Calculated properties

With r2SCAN on HSE06 geometries, we obtain for the F_{C}–Si_{C} pair in 4H-SiC (No. 186) (4H polytype, charge 0, spin 1/2, on the quasi-cubic site of C and the quasi-cubic site of C, about C1 symmetry, nucleus: C with 4 Si at 1.86 to 1.89 Å, 4.98 Å from the atom with the most spin) (remark: in a test radical the isotropic part was over 25% off the all-electron value) an isotropic ¹³C hyperfine coupling constant of 28.0 MHz and an anisotropic ¹³C HFC A_aniso (A∥ = A_iso + 2A_aniso) of 2.10 MHz.
Calculations on the point defect Tc_{C} in diamond (C) (charge 0, spin 1/2, about D2d symmetry, nucleus: C with 4 C at 1.52 to 1.54 Å, 5.06 Å from the atom with the most spin, mean of 4 alike) with PBEsol on HSE06 geometries yield an isotropic ¹³C hyperfine coupling constant of 2.50 MHz, an anisotropic ¹³C HFC A_aniso (A∥ = A_iso + 2A_aniso) of 0.26 MHz and a net spin within the atom's Voronoi cell of 0.002 electrons.